Calculated properties

* InGa2P3(110) surface (Cmc2_1), 7.7 Å film: PET-MAD-S 1.6 (machine-learned potential) E_surf 0.71 J/m²
* θ-Al2Cu(100) surface (I4/mcm), 12.1 Å film: PBEsol (remark: doubtful: it includes the strain energy of another functional's geometry) E_surf 1.52 J/m²
* zinc-blende ZnTe(110) surface, 19.3 Å film: r²SCAN+D3(BJ) (remark: doubtful: it includes the strain energy of another functional's geometry) E_surf 0.46 J/m²; vs measured: surface energy 0.56 J/m² ((110) face, fracture energy, fracture experiments)
* rock-salt rubidium hydride(110) surface, 16.8 Å film: optB86b-vdW E_surf 0.35 J/m²
* ordered ZnS0.5Se0.5(11-20) surface (R3m), 5.8 Å film: LDA (remark: doubtful: it includes the strain energy of another functional's geometry) E_surf 0.60 J/m²
* AlBNAs(11-20) surface (R3m), 8.1 Å film: PET-OMAD-S (machine-learned potential) E_surf 1.18 J/m²
* AgCu2Sn (Pmn21), (100) surface, 8.9 Å film: PBE (remark: doubtful: it includes the strain energy of another functional's geometry) E_surf 0.58 J/m²
* alpha′-Ag3In (Pm-3m), (111) surface, 7.3 Å film: r²SCAN+SOC (remark: doubtful: it includes the strain energy of another functional's geometry) E_surf 0.76 J/m²
* PbSb2O6 (P-31m), (11-20) surface, 5.4 Å film: SevenNet-l3i5 (machine-learned potential) E_surf 0.78 J/m²
* ordered W0.6Mo0.4(110) surface (I4/mmm), 6.7 Å film: PBEsol E_surf 3.50 J/m²
* ordered Al0.5Ga0.5N(100) surface (P-4m2), 4.7 Å film: PBE (remark: doubtful: it includes the strain energy of another functional's geometry) E_surf 2.08 J/m²
* CsGeBr2Cl(010) surface (Cm), 4.0 Å film: BLYP (remark: doubtful: it includes the strain energy of another functional's geometry) E_surf 0.03 J/m²
* Pt3Ni4 (C2/m), (100) surface, 10.7 Å film: PET-OMat-S (machine-learned potential) E_surf 2.45 J/m²
* L11 PtCo(11-20) surface (R-3m), 8.1 Å film: MEAM (force field) E_surf 2.30 J/m²
* InSc2N3(10-10) surface (P-3m1), 11.2 Å film: PBE E_surf 2.61 J/m²
* rock-salt ZrC (Fm-3m), (110) surface, 9.9 Å film: PET-MAD-S 1.6 (machine-learned potential) E_surf 3.46 J/m²; vs measured: ZrC (Fm-3m): mean surface energy 0.9 J/m²